[r2SCAN on r2SCAN+rVV10 geometries] densified glassy SiO2, reaction Si-O + H2 → Si-H + H-O of one molecule with one Si-O bond, averaged over 3 representative bonds (remark: barely checked against measurements; the glass is a bond-switching model; probably about 0.2 eV too low, to judge by coupled cluster on molecules; at some sites a higher saddle may lie on the way): E_TS (vs. free gas + empty glass) = 2.84 eV, E_act with respect to the molecule's most favorable state next to the bond = 2.60 eV